{"formula": "free-standing rutile (P42/mnm) GeO2(101) slab with 10 cation layers", "case": "without adsorbed species", "xc": "r2SCAN+rVV10", "remark": "not checked against measurements; the k-mesh can miss a band edge", "electron affinity (from the bulk band edge, mean of both faces) [eV]": 5.29}
{"formula": "a free-standing (100) film of 6 cation layers cut from non-polar orthorhombic (Pbcn) ZrO2", "case": "indexed on a 5.0 × 5.6 × 5.2 Å cell, with 1 HF taken up on each face per 29 Å² cell", "xc": "one-shot HSE06 on r2SCAN+rVV10 orbitals and geometries", "remark": "not checked against measurements; the Pbcn crystal isn't quite a minimum; sensitive to the arrangement of H; the k-mesh can miss a band edge", "electron affinity (from the bulk band edge, mean of both faces) [eV]": 2.88}